Fe₃LuB₂ (P6/mmm)
functional: DFT (r2SCAN)
average volume per atom: 11 Å³/atom